Computed values

Within DFT (PBEsol), the S_C defect in Ti2C in Fd-3m (dopant: S, 25%) is found to have a near-Fermi-level density of states (DOS, window half-width ≈ 0.4 eV) of 0.821 states/eV per atom.
The neutral Pd_Mg defect in MgPd5Ga in P4/mmm (28-atom supercell) was studied in mBEEF, where its near-Fermi-level density of states (DOS, window half-width ≈ 0.4 eV) equals 0.731 states/eV per atom.
Within r²SCAN+rVV10, Mo2Sn2SeS7 in Pm is found to have a near-Fermi-level density of states (DOS, window half-width ≈ 0.4 eV) of 0.375 states/eV per atom and an alloy formation enthalpy from the Pmmn parent compounds MoSnS4 and MoSnSe4 of 1.537 meV atom⁻¹.
In substituting for W (11-fold site) in WAl4 in Cm (1 in 9) was studied in DFT (PBEsol), where its near-Fermi-level density of states (DOS, window half-width ≈ 0.4 eV) equals 0.272 states/eV per atom.
Within r²SCAN+SOC, the neutral Xe_i defect in Ca2Y3S6 in C2/m (33-atom supercell) is found to have a near-Fermi-level density of states (DOS, window half-width ≈ 0.4 eV) of 0.228 states/eV per atom.
Na substituting for Ca in CaPt4Si2 in P42/mnm (1 in 4) was studied in SCAN, where its near-Fermi-level density of states (DOS, window half-width ≈ 0.4 eV) equals 0.386 states/eV per atom.
The K_Ca defect in CaCu2O3 in Pmmn (substituted fraction x = 1/8) was studied in hybrid DFT (HSE06), where its near-Fermi-level density of states (DOS, window half-width ≈ 0.4 eV) equals 0.183 states/eV per atom.
The neutral V_Zn defect in W2Rh3Zn in P4/mmm (24-atom supercell) was studied in DFT (r2SCAN), where its near-Fermi-level density of states (DOS, window half-width ≈ 0.4 eV) equals 0.655 states/eV per atom.
Within rMS-RPBEl, the neutral Fe_Cr defect in Ta2CrFe3 in R-3m (24-atom supercell) is found to have a near-Fermi-level density of states (DOS, window half-width ≈ 0.4 eV) of 1.006 states/eV per atom, a spin polarisation of the electronic states near the Fermi level of 7.24 %, a total magnetic moment per cell of 25.32 μ_B and a largest local magnetic moment (spin contribution) of 2.107 μ_B.
Ba3ScBi2O9 in P-3m1 was studied in MS-PBEl, where its near-Fermi-level density of states (DOS, window half-width ≈ 0.4 eV) equals 0.100 states/eV per atom.
Ba8Rh3Ag in R-3m was studied in r²SCAN+SOC, where its near-Fermi-level density of states (DOS, window half-width ≈ 0.4 eV) equals 0.615 states/eV per atom.
Within hybrid DFT (HSE06), AuIn2 in P31m is found to have a near-Fermi-level density of states (DOS, window half-width ≈ 0.4 eV) of 0.343 states/eV per atom.
The neutral V_Cu defect in BaCu2Si in R-3m (32-atom supercell) was studied in GAM, where its near-Fermi-level density of states (DOS, window half-width ≈ 0.4 eV) equals 0.453 states/eV per atom.
Within r²SCAN+D3(BJ), Hf substituting for Ta (site 1 of 2) in 6R-TaS2 in R3m (1 in 8) (remark: doubtful: the cells may differ in a second way, such as a distortion that only some of them made, so their differences needn't come from the stated change) is found to have a near-Fermi-level density of states (DOS, window half-width ≈ 0.4 eV) of 0.429 states/eV per atom.
AlInB4N2Sb4 in Cm was studied in DFT (PBEsol) (remark: doubtful: the average over energy may be far from the value at the Fermi level itself, and can even change the other way), where its near-Fermi-level density of states (DOS, window half-width ≈ 0.4 eV) equals 0.118 states/eV per atom.
Within DFT (PBEsol), a neutral V vacancy in VWCr2 in Fm-3m (32-atom cell) is found to have a near-Fermi-level density of states (DOS, window half-width ≈ 0.4 eV) of 0.820 states/eV per atom.